AlFe$_{6}$Ge (P4/mmm, tetragonal) by r²SCAN → density 7.44 g/cm³, energy above competing phases 5 meV/atom, cohesive energy 4.56 eV/atom, states at Fermi level 0.43 per eV per atom
SnPtO (P4/nmm, tetragonal) by r²SCAN+rVV10 → density 12.06 g/cm³, energy above competing phases 221 meV/atom, cohesive energy 5.14 eV/atom, states at Fermi level 0.14 per eV per atom
Ir$_{4}$B (R$\bar{3}$m, rhombohedral) by r²SCAN → density 20.24 g/cm³, energy above competing phases 183 meV/atom, cohesive energy 6.88 eV/atom, states at Fermi level 0.91 per eV per atom
ZrNi$_{2}$O$_{5}$ (Cmcm, orthorhombic) by r²SCAN+U → density 5.17 g/cm³, energy above competing phases 190 meV/atom, states at Fermi level 0.30 per eV per atom
GaAuBaSe$_{3}$ (Fdd2, orthorhombic) by r²SCAN+rVV10 → density 6.35 g/cm³, energy above competing phases 14 meV/atom, cohesive energy 4.01 eV/atom
NbFeAgLiO$_{5}$ (C2, monoclinic) by r²SCAN → density 5.22 g/cm³, energy above competing phases 58 meV/atom, cohesive energy 5.30 eV/atom
Hf$_{2}$PS$_{2}$ (P6$_{3}$/mmc, hexagonal) by r²SCAN+rVV10 → density 7.26 g/cm³, cohesive energy 6.23 eV/atom, states at Fermi level 0.359 per eV per atom
V$_{2}$IrO$_{5}$ (C2/c, monoclinic) by r²SCAN+U → density 7.60 g/cm³, energy above competing phases 110 meV/atom, states at Fermi level 0.16 per eV per atom
monoclinic Ga$_{2}$S$_{3}$ (Cc, monoclinic), spin polarization neglected by r²SCAN+rVV10 → density 3.67 g/cm³, cohesive energy 3.87 eV/atom [experimental value: Ga2S3 (Cc): cohesive energy = 3.92 eV per atom (heats of formation); Ga2S3 (monoclinic, wurtzite superstructure, Cc): density = 3.77 g/cm³]
ZrGa$_{2}$NiN$_{4}$ (P31m, trigonal) by r²SCAN → density 6.11 g/cm³, energy above competing phases 94 meV/atom, cohesive energy 5.16 eV/atom, states at Fermi level 0.08 per eV per atom
NbInSn (Fddd) by r²SCAN → density 7.80 g/cm³, energy above competing phases 65 meV/atom, cohesive energy 4.10 eV/atom, states at Fermi level 0.46 per eV per atom
Au$_{2}$Si$_{3}$Bi (Cmcm, orthorhombic), spin polarization neglected by r²SCAN → density 8.54 g/cm³, cohesive energy 3.81 eV/atom, states at Fermi level 0.211 per eV per atom
AlLaSr$_{2}$O$_{5}$ (P2$_{1}$/c, monoclinic) by r²SCAN → density 5.12 g/cm³, cohesive energy 6.13 eV/atom
Pt$_{4}$Ti$_{3}$Sb$_{4}$ (I$\bar{4}$2m, tetragonal) by r²SCAN → density 9.98 g/cm³, energy above competing phases -138 meV/atom, cohesive energy 5.13 eV/atom
Pb$_{2}$Ra$_{5}$Te$_{4}$ (R$\bar{3}$m, rhombohedral) by optB86b-vdW → density 6.99 g/cm³, energy above competing phases 8 meV/atom, states at Fermi level 0.08 per eV per atom
AlV$_{4}$C$_{4}$ (I4/m, tetragonal) by r²SCAN → density 5.19 g/cm³, energy above competing phases 117 meV/atom, cohesive energy 6.32 eV/atom, states at Fermi level 0.38 per eV per atom
orthorhombic BaCoTe3 (Pbcm) by r²SCAN → density 5.40 g/cm³, energy above competing phases 202 meV/atom, cohesive energy 3.46 eV/atom
Bi$_{2}$TlRb$_{2}$F$_{10}$ (Pmmm, orthorhombic) by r²SCAN → density 6.32 g/cm³, cohesive energy 3.72 eV/atom
MoSnMg$_{2}$Se$_{6}$ (P1, triclinic) by r²SCAN+rVV10 → density 5.20 g/cm³, energy above competing phases 54 meV/atom, cohesive energy 3.83 eV/atom, states at Fermi level 0.02 per eV per atom
ZrMgAs$_{2}$Se$_{6}$ (R3, rhombohedral) by r²SCAN+rVV10 → density 5.07 g/cm³, energy above competing phases 117 meV/atom, cohesive energy 3.73 eV/atom
LiSi$_{2}$O$_{3}$N (Pc, monoclinic) by r²SCAN → density 2.66 g/cm³, energy above competing phases 88 meV/atom, cohesive energy 5.85 eV/atom
PdAuIn2 (Cmcm) by r²SCAN+rVV10 → density 11.71 g/cm³, energy above competing phases 45 meV/atom, cohesive energy 3.77 eV/atom, states at Fermi level 0.35 per eV per atom
Cu$_{2}$Ni$_{2}$Co (R$\bar{3}$m, rhombohedral) by PBEsol → density 9.39 g/cm³, energy above competing phases 23 meV/atom, states at Fermi level 1.02 per eV per atom
VRhS$_{4}$ (Pc, monoclinic) by r²SCAN+rVV10 → density 4.31 g/cm³, cohesive energy 4.61 eV/atom